{"formula": "rhombohedral SnAlSe", "sg": "R-3m", "case": "hole carriers", "xc": "r2SCAN + spin-orbit coupling", "remark": "The undoped crystal's own electrons and holes change the coefficient by 10 μV/K or more up to 10²⁰ per cm³ at 300 K, up to 10²⁰ at 600 K and up to 10²¹ at 900 K, and the second set's often at heavier doping and lower temperature too. Those values, of which some even have their sign reversed, hang on the overlap, and on giving electrons and holes the same relaxation time. r2SCAN can close a real gap. HSE06 gives these bands no gap", "S at carrier concentration 1e+19 cm⁻³ and T = 300 K [μV/K]": 3, "S at carrier concentration 1e+20 cm⁻³ and T = 300 K [μV/K]": 5, "S at carrier concentration 1e+21 cm⁻³ and T = 300 K [μV/K]": 5}